rVV10 gives C14H10 (P21) (at 2 GPa) (remark: doubtful: the cell isn't fully relaxed) a lowest optical phonon at the zone centre (negative if imaginary) of 45.38 cm⁻¹.
DFT-PBEsol gives ZnHg$_{3}$STe$_{3}$ (No. 160) a volume of 30.6 Å³ per atom.
r2SCAN+rVV10 gives Ge$_{4}$SeTe$_{3}$ (No. 6) ([100] axis strained uniaxially by +0.8%) (remark: doubtful: the gap is so narrow that the bands may be inverted) a hole mass (harmonic mean over directions) of 0.116 m_e.
DFT-r2SCAN predicts that α-SrSiO3 (C2/c) (-1.5% biaxial strain in the (010) plane, other dimensions held) has a mean distance to the nearest neighbour of 1.773 Å, a shortest distance from Si to its first shell of neighbours of 1.587 Å and a longest distance from Si to its first shell of neighbours of 1.669 Å.
r2SCAN+D3(BJ) gives C$_{10}$H$_{24}$Cu$_{2}$N$_{4}$O$_{8}$ (No. 2) (P = 2 GPa) (remark: not the ground state) a lowest optical phonon at the zone centre (negative if imaginary) of 71.28 cm⁻¹.
AM05 gives ScYCO (No. 186) a volume of 15.1 Å³ per atom.
DFT-PBEsol gives PtPdV6Si4 (Pm) (-2% uniaxial strain along [010]) a volume of 13.1 Å³ per atom.
PET-OMat-S (machine-learned potential) predicts that the Mn-Co-Tl compound MnCo$_{5}$Tl$_{6}$ (No. 65) has a volume of 16.6 Å³ per atom.
DFT-HSE06 gives magnesium cadmium zinc oxide (MgCdZn$_{4}$O$_{6}$) (No. 143) ((0001) in-plane biaxial strain of +1.5%) a strain normal to the (0001) plane of -1.638 %.
r2SCAN+D3(BJ) gives C$_{8}$H$_{8}$Fe$_{2}$N$_{8}$O$_{4}$S$_{2}$ (No. 2) (remark: doubtful: a label or description may not fit the structure that was computed) a shortest distance from S to its first shell of neighbours of 1.353 Å and a longest distance from S to its first shell of neighbours of 1.353 Å.
GAM predicts that TiSi$_{3}$NbC$_{5}$ (No. 156) has a volume of 11.6 Å³ per atom.
DFT-r2SCAN predicts that tin magnesium oxide (Sn$_{2}$MgO$_{3}$) (No. 31) ((001) in-plane biaxial strain of +2%) has a hole mass (harmonic mean over directions) of 0.656 m_e, a median energy of the optical transitions of 4.501 eV, an energy relative to the unstrained cell of 2.411 meV/atom and a mean in-plane stress, positive in tension of 1.094 GPa.
WC gives platinum palladium nickel silicide (PtPd$_{3}$Ni$_{2}$Si$_{3}$) (No. 38) a calculated band gap of 0.00 eV.
DFT (LDA) gives the Co-Ni-Cu-Al compound CoNiCuAl$_{2}$ (No. 156) (P = 12 GPa) a density of states within about 0.2 eV of the Fermi level of 0.522 states/eV per atom.
PET-OMAD-S (machine-learned potential) predicts that Ga$_{3}$PBi$_{2}$ (No. 123) has a formation energy of 0.11 eV per atom.
MACE-MPA-0 (machine-learned potential) gives InGa2NAs2 (Imm2) an elastic Debye temperature of 271.5 K.